L12 CoNi3, (111) slab, slab: large / RPBE / RPBE-calculated oxygen adsorption energy ΔE_O* 0.23 eV
NiAl2GeO6 (space group R3), (2-1-16) slab / r2SCAN+U / specific surface energy 1.79 J m-2
CsLuAu2Sb2 (space group P-3m1) / r²SCAN / magnetization M 0.00 Bohr magnetons per atom
PdHf8Ge4Te8 (space group R-3m), (0001) slab, slab: large / r²SCAN / Ead of F using r²SCAN 0.79 eV